[r2SCAN] TiZr₂O₆ (space group Fddd): magnetic moment = 0.00 μB/atom
[r2SCAN+rVV10] BOF (space group Cc): crystal density = 2.30 g/cm³, E_coh = 6.11 eV/atom
[r2SCAN] BiCrVTi₅ (space group R3m): magnetic moment = 0.13 μB/atom
[r2SCAN] Re3IrN (space group P-6m2): enthalpy of formation = -0.07 eV/atom
[r2SCAN] Fe₂HfLa (space group Pmm2) (remark: the magnetic order is undecided): maximum on-site magnetic moment = 2.72 Bohr magnetons, magnetization = 0.55 T, abs(P(EF)) = 5 %, energy by which FM order is favored over the best competing order = 2 meV per magnetic atom
[PBEsol] Re₃Si (space group R3̄c), (101̄1) surface (remark: perhaps lowered by a distortion): surface energy per unit area = 2.53 J/m^2
[r2SCAN] NbLi₄O₅ (space group P1): enthalpy of formation = -2.35 eV/atom
[r2SCAN] Ta4MnFe (space group P4/nmm): shear modulus = 70 GPa, elastic modulus (E) = 185 GPa